Relaxed structures from a DFT study of these cases:
- rutile TiO2 with 1 Y for Ti and 1 P for Ti in 16 formula units; lowest arrangement found, stress-free
- anatase TiO2 with 1 Y for Ti and 1 P for Ti in 16 formula units; lowest arrangement found, stress-free
- α-PbO2-type TiO2 with 1 Y for Ti and 1 P for Ti in 16 formula units; lowest arrangement found, stress-free

They can include metastable forms, forms that only their symmetry keeps from distorting, and reference structures, such as a clean host or a free molecule. Many lattices were held, and may come from another functional. Learned potentials proposed many of the starting structures, and made any amorphous part.

A crystal, started in the rutile structure (Ti14YPO32), loosely relaxed in PBEsol with the lattice free:
{"group": "Cm", "cell": {"a": 11.837, "b": 12.98, "c": 8.775, "beta": 132.41}, "sites": [["O", "2a", 0.0897, 0, 0.1988], ["O", "2a", 0.1141, 0.5, 0.1867], ["O", "2a", 0.1455, 0.5, 0.8243], ["O", "2a", 0.1764, 0, 0.7868], ["O", "2a", 0.3251, 0.5, 0.187], ["O", "2a", 0.3605, 0, 0.199], ["O", "2a", 0.3623, 0.5, 0.7871], ["O", "2a", 0.4311, 0, 0.8244], ["O", "4b", 0.1032, 0.2543, 0.7009], ["O", "4b", 0.1206, 0.4018, 0.4907], ["O", "4b", 0.1221, 0.0983, 0.4915], ["O", "4b", 0.1262, 0.1685, 0.0022], ["O", "4b", 0.1284, 0.3645, 0.0041], ["O", "4b", 0.1592, 0.2549, 0.3114], ["O", "4b", 0.3488, 0.2462, 0.7011], ["O", "4b", 0.3727, 0.0979, 0.4941], ["O", "4b", 0.3776, 0.1526, 0.0112], ["O", "4b", 0.3844, 0.3473, 0.0112], ["O", "4b", 0.3911, 0.4045, 0.5307], ["O", "4b", 0.4033, 0.2553, 0.3115], ["P", "2a", 0.1249, 0.5, 0.998], ["Ti", "2a", 0.2414, 0, 0.4829], ["Ti", "2a", 0.2418, 0.5, 0.4876], ["Ti", "2a", 0.3689, 0.5, 0.9984], ["Ti", "2a", 0.3813, 0, 0.9983], ["Ti", "2a", 0.4905, 0, 0.4823], ["Ti", "2a", 0.4948, 0.5, 0.4884], ["Ti", "4b", 0.1253, 0.2497, 0.5037], ["Ti", "4b", 0.2497, 0.2589, 0.0083], ["Ti", "4b", 0.3784, 0.2484, 0.51], ["Ti", "4b", 0.4978, 0.2444, 0.008], ["Y", "2a", 0.1043, 0, 0.9567]]}

A crystal, started in the rutile structure (Ti14YPO32), loosely relaxed in PBEsol with the lattice free:
{"group": "Cm", "cell": {"a": 11.849, "b": 12.876, "c": 8.838, "beta": 131.58}, "sites": [["O", "2a", 0.0789, 0.5, 0.1659], ["O", "2a", 0.0925, 0, 0.1818], ["O", "2a", 0.1419, 0, 0.7875], ["O", "2a", 0.1635, 0.5, 0.82], ["O", "2a", 0.3336, 0, 0.1631], ["O", "2a", 0.3451, 0.5, 0.1963], ["O", "2a", 0.3963, 0, 0.7865], ["O", "2a", 0.401, 0.5, 0.7905], ["O", "4b", 0.0929, 0.2592, 0.6816], ["O", "4b", 0.1154, 0.1005, 0.491], ["O", "4b", 0.1206, 0.1534, 0.9889], ["O", "4b", 0.1249, 0.347, 0.9962], ["O", "4b", 0.1475, 0.2527, 0.2953], ["O", "4b", 0.1652, 0.4092, 0.5048], ["O", "4b", 0.3466, 0.2486, 0.6897], ["O", "4b", 0.3507, 0.1043, 0.4856], ["O", "4b", 0.3639, 0.411, 0.5022], ["O", "4b", 0.3657, 0.1538, 0.9823], ["O", "4b", 0.3761, 0.3476, 0.9999], ["O", "4b", 0.4007, 0.2434, 0.2989], ["P", "2a", 0.2851, 0.5, 0.5491], ["Ti", "2a", 0.0076, 0, 0.5052], ["Ti", "2a", 0.1206, 0.5, 0.9992], ["Ti", "2a", 0.1279, 0, 0.9983], ["Ti", "2a", 0.2406, 0, 0.4855], ["Ti", "2a", 0.3716, 0, 0.9801], ["Ti", "2a", 0.3723, 0.5, 0.0132], ["Ti", "4b", 0.006, 0.2501, 0.0085], ["Ti", "4b", 0.1403, 0.2557, 0.5074], ["Ti", "4b", 0.2558, 0.2499, 0.0077], ["Ti", "4b", 0.3807, 0.2493, 0.4988], ["Y", "2a", 0.002, 0.5, 0.4923]]}

A crystal, started in the rutile structure (32 O, 1 P, 14 Ti and 1 Y atoms), loosely relaxed in PBEsol with the lattice free:
48
Lattice="4.6775 4.6677 5.9342 4.6607 4.6614 -5.9164 -4.5633 4.5473 -5.9294" pbc="T T T"
O 0.953 8.298 -10.319
O 0.922 8.253 -7.378
Ti 2.242 6.791 -7.233
Ti -4.509 4.581 -5.894
O 3.15 7.699 -5.898
Ti 0.157 9.232 -5.885
Y 4.506 9.396 -5.919
O 1.599 10.515 -5.871
O 3.374 12.266 -5.9
O 1.381 5.953 -5.835
O 3.708 5.468 -4.411
O 0.932 8.272 -4.385
O -0.839 5.336 -4.255
Ti 2.311 6.856 -4.335
O 5.597 8.353 -4.256
O 0.784 3.719 -4.217
O 3.707 10.24 -4.087
O -1.371 3.182 -2.978
P -0.261 4.332 -3.024
O 3.148 3.262 -2.901
Ti 4.682 4.698 -2.918
O 1.531 6.072 -2.866
O 5.99 6.076 -2.925
O 3.312 7.838 -2.926
Ti 4.677 9.266 -2.865
O 6.143 10.665 -2.92
O -0.901 5.379 -1.912
O 0.758 3.731 -1.816
Ti 2.22 2.456 -1.513
Ti 2.393 6.933 -1.49
Ti 6.995 7.007 -1.532
O 3.798 5.55 -1.4
O 0.99 8.331 -1.43
O 3.761 10.175 -1.367
O 5.596 8.342 -1.336
O 1.329 1.45 0.046
O 3.117 3.249 0.02
O 1.553 6.088 0.034
Ti 4.554 9.231 0.016
O 3.294 7.864 0.082
Ti 2.265 2.414 1.489
O 3.776 5.532 1.511
Ti 2.326 6.862 1.506
Ti 6.958 7.059 1.519
O 3.192 3.223 2.993
Ti 4.696 4.71 3.011
O 6.017 6.062 3.035
O 3.708 5.471 4.505

A crystal, started in the rutile structure (32 O, 1 P, 14 Ti and 1 Y atoms), loosely relaxed in PBEsol with the lattice free:
48
Lattice="4.6172 4.6397 5.8886 4.6928 4.7518 -6.0341 -4.5511 4.6855 -5.9754" pbc="T T T"
O 1.077 8.4 -10.462
Ti 0.202 9.416 -9.034
O 1.547 10.755 -8.982
O -1.284 7.925 -8.902
Ti 2.427 7.152 -7.597
Ti 2.478 11.736 -7.627
Ti -2.147 7.021 -7.529
O 1.033 8.443 -7.399
O -1.254 7.835 -5.959
Y 0.246 4.773 -5.924
O -3.082 6.029 -5.902
O 3.267 8.115 -5.911
Ti -4.448 4.724 -5.848
O 1.749 6.392 -5.524
P 2.32 7.63 -4.77
O 5.655 8.488 -4.565
Ti 2.47 11.749 -4.604
O 3.93 5.481 -4.483
Ti -2.138 7.021 -4.53
O 1.08 8.543 -4.549
O 3.833 10.323 -4.545
O 0.985 3.681 -4.19
O -0.896 5.582 -4.234
O 3.09 7.714 -3.419
Ti 4.813 9.447 -3.11
O -1.312 7.888 -2.962
O -1.391 3.183 -2.909
Ti 0.037 4.646 -2.885
O 6.132 10.775 -2.948
O 1.339 5.953 -2.719
O 5.563 8.334 -1.803
O 3.717 10.201 -1.756
Ti 2.276 6.975 -1.665
O 3.782 5.594 -1.556
O 1.007 8.414 -1.577
O 0.888 3.663 -1.36
O -0.917 5.524 -1.382
Ti 4.643 4.852 -0.104
O 7.787 7.978 -0.064
Ti 0.135 4.713 0.01
O 1.467 6.071 -0.042
O 5.995 6.159 -0.019
O 3.259 7.806 -0.038
Ti 2.437 7 1.305
O 3.726 5.493 1.48
O 5.998 6.061 2.969
Ti 4.635 4.787 3.067
O 3.737 5.555 4.515

A crystal, started in the rutile structure (32 O, 1 P, 14 Ti and 1 Y atoms), relaxed in PBEsol with the lattice free:
48
Lattice="4.7026 4.6889 5.9525 4.6315 4.6898 -5.8977 -4.6574 4.6445 -5.9529" pbc="T T T"
O 0.874 8.465 -10.393
O 0.911 8.366 -7.696
Ti 2.186 7.065 -7.501
O 1.329 6.334 -5.9
O 3.064 8.103 -5.88
Ti 4.573 9.391 -5.938
Y 0.207 9.16 -5.824
O 0.906 3.929 -4.47
O 3.715 5.634 -4.506
Ti 2.461 6.908 -4.453
O -0.999 5.597 -4.449
O 5.428 8.476 -4.444
O 3.747 10.399 -4.385
O 0.708 8.762 -3.716
Ti -0.128 4.721 -2.99
O 1.437 6.163 -2.987
O 3.262 7.944 -2.95
Ti 4.561 9.434 -2.968
O 6.114 10.797 -2.951
O -1.404 3.319 -2.917
O 3.161 3.339 -2.942
Ti 4.529 4.738 -2.948
O 5.95 6.135 -2.901
Ti 2.362 6.949 -1.568
O 3.743 5.593 -1.507
O -0.897 5.691 -1.496
Ti 6.932 7.156 -1.526
O 3.701 10.325 -1.486
Ti 2.319 2.465 -1.403
O 0.857 3.866 -1.448
O 5.548 8.569 -1.448
O 1.116 8.307 -1.228
O 1.313 1.472 -0.083
Ti 0.205 9.284 -0.134
O 3.098 3.225 0.042
O 3.333 7.934 0.047
O 7.899 8.105 -0.034
Ti 4.573 9.333 0.021
O 1.506 6.068 0.071
O 6.174 6.288 0.086
Ti 2.249 7.084 1.402
Ti 7.074 7.263 1.377
Ti 2.172 2.366 1.551
O 3.829 5.861 1.67
P 4.76 5.4 2.827
O 3.029 3.222 2.893
O 5.966 6.374 2.979
O 3.954 5.502 4.161

A crystal, started in the rutile structure (32 O, 1 P, 14 Ti and 1 Y atoms), relaxed in r2SCAN+rVV10 with the lattice free:
48
Lattice="4.6892 4.6727 5.9696 4.6207 4.6796 -5.9214 -4.6454 4.6357 -5.9748" pbc="T T T"
O 0.873 8.446 -10.441
O 0.913 8.337 -7.734
Ti 2.191 7.045 -7.532
Ti -0.118 4.649 -5.937
O 1.313 6.316 -5.925
O 3.039 8.088 -5.907
Y 0.222 9.129 -5.851
Ti 4.562 9.372 -5.928
O 0.904 3.922 -4.49
O -1.002 5.587 -4.469
O 3.699 5.626 -4.524
Ti 2.444 6.896 -4.458
O 5.404 8.449 -4.473
O 3.734 10.373 -4.415
O 0.715 8.734 -3.73
O 3.151 3.335 -2.958
Ti -0.117 4.72 -2.978
Ti 4.529 4.732 -2.965
O 1.43 6.139 -2.995
O 3.254 7.922 -2.964
Ti 4.552 9.409 -2.956
O 6.097 10.761 -2.97
O -1.401 3.307 -2.939
O 5.937 6.119 -2.921
Ti 2.359 6.932 -1.558
O 0.845 3.853 -1.459
O 3.735 5.577 -1.523
O -0.899 5.682 -1.508
Ti 6.928 7.14 -1.537
O 5.529 8.551 -1.461
O 3.683 10.3 -1.502
Ti 2.301 2.473 -1.417
O 1.106 8.285 -1.243
O 1.304 1.471 -0.086
Ti 0.202 9.261 -0.143
O 3.086 3.219 0.034
O 3.326 7.907 0.041
O 7.876 8.089 -0.042
O 1.505 6.046 0.068
O 6.155 6.279 0.073
Ti 2.252 7.068 1.411
Ti 7.055 7.241 1.378
Ti 2.178 2.355 1.549
O 3.823 5.829 1.678
P 4.75 5.374 2.828
O 3.017 3.222 2.897
O 5.947 6.346 2.976
O 3.949 5.482 4.157

A crystal, started in the rutile structure (32 O, 1 P, 14 Ti and 1 Y atoms), relaxed in LDA with the lattice free:
48
Lattice="4.6458 4.6193 5.9061 4.5794 4.6331 -5.865 -4.6006 4.5878 -5.9168" pbc="T T T"
O 0.87 8.36 -10.339
O 0.918 8.236 -7.701
Ti 2.192 6.958 -7.456
Ti -0.119 4.642 -5.889
O 1.271 6.266 -5.861
O 2.978 8.023 -5.854
Ti 4.512 9.306 -5.88
Y 0.267 8.993 -5.816
O 3.656 5.581 -4.488
O 0.896 3.886 -4.448
O -0.998 5.536 -4.419
Ti 2.405 6.852 -4.396
O 5.346 8.361 -4.44
O 3.699 10.273 -4.373
O 0.734 8.592 -3.71
Ti -0.089 4.667 -2.958
O 1.416 6.06 -2.954
O 6.049 10.626 -2.951
O -1.377 3.25 -2.922
O 3.111 3.311 -2.929
Ti 4.482 4.692 -2.948
O 5.877 6.066 -2.894
O 3.232 7.835 -2.928
Ti 4.535 9.305 -2.937
O 3.716 5.51 -1.484
O -0.898 5.626 -1.499
Ti 2.355 6.851 -1.521
Ti 6.861 7.061 -1.527
O 3.65 10.197 -1.49
Ti 2.276 2.451 -1.406
O 0.828 3.807 -1.447
O 5.48 8.467 -1.443
O 1.103 8.205 -1.243
O 1.289 1.465 -0.083
Ti 0.192 9.165 -0.137
O 3.061 3.2 0.036
O 3.296 7.822 0.036
O 7.802 8.007 -0.048
O 1.477 5.981 0.062
O 6.09 6.209 0.065
Ti 2.256 6.992 1.401
Ti 6.984 7.163 1.362
Ti 2.161 2.341 1.526
O 3.789 5.725 1.632
P 4.708 5.278 2.793
O 2.992 3.21 2.869
O 5.901 6.261 2.94
O 3.899 5.421 4.12

A crystal, started in the columbite structure (32 O, 1 P, 14 Ti and 1 Y atoms), loosely relaxed in PBEsol with the lattice free:
48
Lattice="4.5859 5.5218 0.0068 4.6146 -5.5456 0.0231 -0.0323 0.0146 -9.8087" pbc="T T T"
O 3.474 -3.459 -9.44
O 8.147 -0.743 -9.363
O 3.419 1.993 -9.378
Ti 4.557 -4.64 -8.554
Y 2.458 -1.579 -8.592
Ti 4.78 0.952 -8.593
Ti 6.911 -1.876 -8.53
O 5.834 -3.505 -7.674
O 5.613 -0.738 -7.74
O 5.843 2.082 -7.67
O 0.84 -0.608 -7.597
O 3.448 0.448 -7.11
O 8.035 0.557 -6.901
O 3.29 3.294 -6.894
O 3.45 -2.257 -6.748
Ti 2.271 1.631 -6.21
Ti 4.654 -1.051 -6.05
Ti 6.95 1.78 -6.107
Ti 4.463 4.521 -6.104
O 1.015 0.628 -5.259
O 5.62 0.608 -5.268
O 5.773 3.377 -5.283
O 5.828 -2.16 -5.185
O 3.535 -0.651 -4.504
O 3.309 2.108 -4.505
O 3.316 -3.47 -4.433
O 8.06 -0.709 -4.392
Ti 2.211 -1.801 -3.798
Ti 4.622 1.05 -3.775
Ti 4.6 -4.581 -3.617
Ti 6.924 -1.947 -3.608
O 1.033 -0.704 -2.876
O 5.868 2.056 -2.871
O 5.866 -3.503 -2.766
O 5.495 -0.74 -2.528
O 3.391 -2.027 -2.122
O 3.524 0.562 -2.142
O 8.209 0.614 -2.002
O 3.341 3.345 -2.041
P 4.191 -0.778 -1.658
Ti 6.959 1.788 -1.206
Ti 4.622 4.499 -1.212
Ti 2.223 1.882 -1.059
O 5.847 3.359 -0.544
O 1.153 0.479 -0.278
O 5.929 0.756 -0.253
O 5.996 -2.327 -0.243
O 4.017 -0.711 -0.132

A crystal, started in the columbite structure (32 O, 1 P, 14 Ti and 1 Y atoms), loosely relaxed in PBEsol with the lattice free:
48
Lattice="4.6162 5.5288 -0.0185 4.6144 -5.5273 0.0008 0.0193 0.0171 -9.786" pbc="T T T"
O 3.203 -3.417 -9.695
O 8.152 -0.602 -9.405
O 3.559 -0.703 -9.3
O 3.366 2.133 -9.345
Ti 6.929 -1.74 -8.604
Ti 4.731 -4.691 -8.484
Ti 2.301 -1.796 -8.543
Ti 4.632 1.007 -8.526
O 5.824 -3.395 -7.76
O 5.658 -0.677 -7.716
O 1.045 -0.616 -7.665
O 5.903 2.135 -7.708
O 3.356 3.445 -6.956
O 3.342 -2.104 -6.921
O 8.2 0.636 -6.936
O 3.554 0.674 -6.901
Ti 2.326 1.827 -6.16
Ti 4.637 -0.952 -6.138
Ti 6.965 1.779 -6.124
Ti 4.56 4.508 -6.047
O 5.778 0.607 -5.418
O 5.787 -2.081 -5.264
O 1.063 0.632 -5.302
O 5.819 3.338 -5.109
O 3.212 2.248 -4.622
O 3.55 -0.623 -4.478
O 8.206 -0.623 -4.47
O 3.356 -3.413 -4.42
Ti 4.724 -4.541 -3.763
Ti 6.886 -1.806 -3.666
Ti 2.4 -1.699 -3.671
Y 4.761 1.218 -3.563
O 5.921 -3.444 -2.853
O 1.076 -0.651 -2.818
O 5.768 -0.67 -2.737
O 6.251 2.175 -2.256
O 3.457 3.323 -2.123
O 3.609 -2.158 -2.024
O 8.271 0.778 -2.015
O 3.496 0.564 -1.87
P 2.963 -3.471 -1.446
Ti 2.333 1.783 -1.184
Ti 4.634 4.555 -1.218
Ti 4.789 -0.769 -1.062
O 5.92 -2.126 -0.385
O 1.028 0.697 -0.348
O 5.601 0.592 -0.228
O 5.721 3.613 -0.232

A crystal, started in the columbite structure (32 O, 1 P, 14 Ti and 1 Y atoms), loosely relaxed in PBEsol with the lattice free:
48
Lattice="4.5254 5.4839 0.1528 4.6118 -5.5556 -0.0321 -0.1306 -0.1657 -9.8987" pbc="T T T"
O 3.175 -3.644 -9.484
O 3.302 -0.963 -9.431
O 7.95 -0.884 -9.386
O 3.11 1.842 -9.396
Ti 4.49 -4.728 -8.739
Ti 1.925 -2.028 -8.738
Ti 4.198 0.559 -8.677
Ti 6.729 -2.028 -8.548
O 5.461 -0.934 -7.886
O 0.856 -0.835 -7.798
O 5.575 1.655 -7.823
O 5.622 -3.607 -7.714
O 3.312 0.423 -6.983
O 7.753 0.39 -6.973
O 2.721 -2.72 -6.936
O 3.213 3.229 -6.928
P 6.57 1.341 -6.632
Y 4.284 -1.472 -6.086
Ti 2.281 1.691 -6.072
Ti 4.431 4.437 -5.911
O 0.89 0.635 -5.361
O 5.782 0.818 -5.446
O 6 -2.297 -5.182
O 5.623 3.533 -5.005
O 3.374 2.029 -4.461
O 3.513 -3.21 -4.408
O 8.016 -0.652 -4.368
O 3.424 -0.577 -4.305
Ti 4.502 -4.534 -3.778
Ti 6.823 -1.909 -3.619
Ti 2.222 -1.834 -3.618
Ti 4.497 0.9 -3.557
O 5.842 -3.509 -2.797
O 1.021 -0.665 -2.763
O 5.58 -0.742 -2.824
O 5.807 2.004 -2.718
O 3.534 0.652 -1.978
O 3.274 -2.131 -1.938
O 8.052 0.577 -1.918
O 3.284 3.353 -1.929
Ti 4.606 -1.083 -1.197
Ti 2.25 1.795 -1.195
Ti 6.809 1.689 -1.092
Ti 4.449 4.551 -1.126
O 5.801 -2.191 -0.351
O 1.018 0.634 -0.336
O 5.528 0.55 -0.346
O 5.665 3.309 -0.221

A crystal, started in the columbite structure (32 O, 1 P, 14 Ti and 1 Y atoms), loosely relaxed in PBEsol with the lattice free:
48
Lattice="4.5139 5.4502 0.1083 4.6654 -5.576 0.0248 -0.1435 -0.0751 -9.872" pbc="T T T"
O 3.209 -3.639 -9.44
O 3.375 -0.954 -9.43
O 3.071 1.903 -9.422
O 8.037 -0.874 -9.314
Ti 1.92 -2.043 -8.654
Ti 4.526 -4.662 -8.643
Ti 4.359 0.699 -8.623
Ti 6.77 -2.031 -8.514
O 5.364 2.001 -8.032
O 5.606 -0.77 -7.941
O 0.913 -0.741 -7.771
O 5.647 -3.49 -7.631
O 3.358 0.463 -6.983
O 2.804 -2.714 -6.897
O 3.197 3.28 -6.926
O 8.01 0.419 -6.738
Y 4.464 -1.383 -6.191
Ti 2.339 1.709 -6.053
Ti 4.491 4.374 -5.978
P 7.171 1.432 -5.89
O 5.859 0.781 -5.453
O 1.005 0.587 -5.292
O 6.021 -2.342 -5.112
O 5.671 3.451 -5.025
O 3.444 -3.513 -4.714
O 3.401 1.941 -4.486
O 8.123 -0.774 -4.351
O 3.527 -0.711 -4.339
Ti 4.749 -4.722 -3.639
Ti 6.857 -1.915 -3.556
Ti 2.234 -1.815 -3.604
Ti 4.535 0.822 -3.548
O 5.886 -3.545 -2.77
O 5.634 -0.76 -2.816
O 1.049 -0.63 -2.802
O 5.864 1.959 -2.791
O 3.372 -2.208 -2.038
O 3.531 0.602 -2.005
O 3.31 3.321 -1.958
O 8.118 0.493 -1.936
Ti 6.881 1.63 -1.16
Ti 2.308 1.765 -1.155
Ti 4.603 -1.122 -1.096
Ti 4.472 4.468 -1.072
O 5.569 0.525 -0.421
O 5.77 3.325 -0.376
O 5.868 -2.233 -0.336
O 1.004 0.635 -0.336

A crystal, started in the columbite structure (32 O, 1 P, 14 Ti and 1 Y atoms), relaxed in PBEsol with the lattice free:
48
Lattice="4.5571 5.55 -0.009 4.5901 -5.5773 -0.0314 0.0436 -0.02 -9.7666" pbc="T T T"
O 3.484 -3.45 -9.399
O 8.111 -0.747 -9.386
O 3.342 2.095 -9.385
Ti 4.557 -4.658 -8.552
Y 2.465 -1.559 -8.591
Ti 4.733 1.013 -8.613
Ti 6.901 -1.857 -8.522
O 5.832 -3.473 -7.764
O 5.588 -0.723 -7.793
O 5.785 2.131 -7.665
O 0.875 -0.571 -7.569
O 3.445 0.497 -7.113
O 8.013 0.616 -6.921
O 3.284 3.394 -6.934
O 3.437 -2.219 -6.734
Ti 2.27 1.673 -6.198
Ti 4.627 -1.01 -6.069
Ti 6.875 1.79 -6.1
Ti 4.512 4.594 -6.063
O 5.843 -2.156 -5.291
O 5.594 0.635 -5.265
O 1.038 0.665 -5.26
O 5.8 3.46 -5.248
O 3.354 2.111 -4.556
O 3.555 -0.682 -4.461
O 8.066 -0.684 -4.458
O 3.317 -3.476 -4.441
Ti 7 -2.072 -3.765
Ti 4.548 -4.608 -3.65
Ti 2.258 -1.812 -3.707
Ti 4.607 0.902 -3.607
O 5.8 -3.447 -2.884
O 5.859 2.076 -2.875
O 1.068 -0.686 -2.844
O 5.429 -0.667 -2.494
O 3.375 0.836 -2.229
O 3.515 -2.17 -2.03
O 8.154 0.628 -2.049
O 3.278 3.455 -2.046
P 4.651 -1.357 -1.322
Ti 2.277 1.755 -1.209
Ti 6.896 1.795 -1.228
Ti 4.563 4.552 -1.227
O 5.775 3.385 -0.58
O 5.713 -2.2 -0.538
O 1.109 0.532 -0.28
O 3.896 -0.587 -0.199
O 5.865 0.787 -0.238

A crystal, started in the columbite structure (32 O, 1 P, 14 Ti and 1 Y atoms), loosely relaxed in r2SCAN+rVV10 with the lattice free:
48
Lattice="4.5601 5.5555 -0.0089 4.5789 -5.5712 -0.0276 0.0394 -0.0166 -9.7742" pbc="T T T"
O 3.479 -3.442 -9.406
O 8.098 -0.734 -9.391
O 3.341 2.1 -9.394
Y 2.465 -1.536 -8.604
Ti 4.738 1.019 -8.618
Ti 4.543 -4.643 -8.548
Ti 6.893 -1.851 -8.532
O 5.815 -3.461 -7.759
O 5.576 -0.715 -7.8
O 5.774 2.143 -7.668
O 0.869 -0.567 -7.566
O 3.438 0.507 -7.114
O 7.994 0.625 -6.925
O 3.282 3.398 -6.941
O 3.429 -2.213 -6.74
Ti 2.266 1.685 -6.19
Ti 4.615 -1.004 -6.074
Ti 6.863 1.805 -6.098
Ti 4.506 4.598 -6.07
O 5.825 -2.152 -5.285
O 5.59 0.639 -5.266
O 1.034 0.662 -5.26
O 5.792 3.464 -5.247
O 3.347 2.135 -4.551
O 3.542 -0.665 -4.468
O 8.042 -0.666 -4.456
O 3.312 -3.462 -4.442
Ti 6.965 -2.018 -3.744
Ti 2.259 -1.801 -3.71
Ti 4.544 -4.596 -3.648
Ti 4.587 0.937 -3.619
O 5.788 -3.444 -2.877
O 5.849 2.087 -2.872
O 1.066 -0.68 -2.843
O 5.435 -0.682 -2.502
O 3.375 0.823 -2.23
O 3.518 -2.165 -2.033
O 8.145 0.634 -2.047
O 3.285 3.446 -2.049
P 4.653 -1.36 -1.331
Ti 2.281 1.745 -1.21
Ti 6.89 1.806 -1.227
Ti 4.561 4.553 -1.228
O 5.772 3.388 -0.576
O 5.704 -2.199 -0.543
O 1.121 0.522 -0.271
O 3.908 -0.587 -0.218
O 5.869 0.789 -0.242

A crystal, started in the columbite structure (32 O, 1 P, 14 Ti and 1 Y atoms), loosely relaxed in LDA with the lattice free:
48
Lattice="4.5306 5.4904 -0.0124 4.5435 -5.5011 -0.0241 0.0395 -0.0104 -9.6841" pbc="T T T"
O 3.451 -3.384 -9.321
O 8.049 -0.716 -9.299
O 3.316 2.081 -9.305
Ti 4.507 -4.584 -8.46
Ti 6.841 -1.831 -8.456
Y 2.444 -1.508 -8.526
Ti 4.7 1.005 -8.543
O 5.777 -3.411 -7.688
O 5.537 -0.698 -7.729
O 5.743 2.132 -7.61
O 0.862 -0.56 -7.495
O 3.418 0.505 -7.056
O 7.945 0.622 -6.857
O 3.26 3.358 -6.872
O 3.399 -2.181 -6.679
Ti 2.252 1.682 -6.122
Ti 6.813 1.807 -6.054
Ti 4.583 -0.972 -6.024
Ti 4.47 4.549 -6.01
O 5.786 -2.124 -5.245
O 5.548 0.639 -5.228
O 1.023 0.657 -5.208
O 5.753 3.425 -5.202
O 3.311 2.121 -4.501
O 3.28 -3.415 -4.397
O 3.52 -0.649 -4.431
O 7.981 -0.644 -4.404
Ti 6.878 -1.956 -3.685
Ti 2.248 -1.782 -3.67
Ti 4.508 -4.543 -3.612
Ti 4.546 0.951 -3.609
O 5.815 2.069 -2.851
O 5.75 -3.396 -2.841
O 1.051 -0.669 -2.817
O 5.42 -0.681 -2.511
O 3.358 0.789 -2.214
O 3.486 -2.131 -2.021
O 8.093 0.629 -2.02
O 3.263 3.397 -2.026
P 4.627 -1.33 -1.323
Ti 2.269 1.717 -1.203
Ti 6.839 1.79 -1.215
Ti 4.53 4.509 -1.215
O 5.738 3.341 -0.574
O 5.676 -2.17 -0.529
O 1.115 0.51 -0.264
O 3.877 -0.564 -0.201
O 5.838 0.754 -0.24
